DFT results

| formula | space group | case | theory | result | experiment |
|---|---|---|---|---|---|
| AlRu2Ti | P4/mmm | - | PBE | E_form -0.74 eV/atom | - |
| MgO | - | - | GLLB-SC | theoretical E_g 8.28 eV | band gap 7.5 eV (cubic) |
| BP | P6_3/mmc | - | PBEsol | density of electronic states g(E) within roughly 0.2 eV on either side of the Fermi level 0.268 states/eV per atom; average v_F 10.49 10⁵ m/s; energy relative to zinc blende 1115 meV atom⁻¹ | - |
| TaW3 | Cmmm | - | PBEsol | B_0 292 GPa | - |
| C2PdRb2 | P-3m1 | - | PBEsol | lowest Γ-point phonon frequency excluding acoustic modes (imaginary reported as negative) 37.22 cm-1; ε_∞ (isotropic average) 5.422; isotropic average of the lattice thermal conductivity tensor at room temperature 6.252 W/(m K); in-plane (⊥ c) lattice thermal conductivity at room temperature 1.666 W/(m K); c-axis lattice thermal conductivity at room temperature 15.42 W/(m K); lattice thermal conductivity (κ_xx + κ_yy + κ_zz)/3 at room temperature with one isotope per element 6.376 W/(m K) | - |
| HfNiSi | F-43m | - | PBE | E_form -0.79 eV/atom | - |
| Ga | Cmce | at 5 GPa | r2SCAN | density of electronic states g(E) within roughly 0.2 eV on either side of the Fermi level 0.154 states/eV per atom; unscreened plasma energy averaged over polarisation directions 5.528 eV; ρ_0λ averaged over transport directions 21.32 10⁻¹⁶ Ω m² | - |
| Al2InN3 | P3m1 | - | PBEsol | theoretical minimum direct energy gap 1.136 eV | - |